gas-phase ion-pair formation e⁻ + Ni(CO)(PH3) → Ni(PH3)⁻ (as loosely held pieces) + CO⁺ + e⁻ / CCSD(T)//ωB97X-D3(BJ) (remark: not checked against measurements; some of this molecule's thresholds have a large triples correction) / thermochemical threshold energy at 0 K: 16.16 eV
Cl atom elimination upon electron attachment to isolated ScCl3(PH3) yielding ScCl2(PH3)⁻ as fragments held weakly together / PBE0-D3(BJ)//ωB97X-D3(BJ) (remark: not checked against measurements; another form is lower in this method) / thermochemical threshold energy at 0 K: 4.52 eV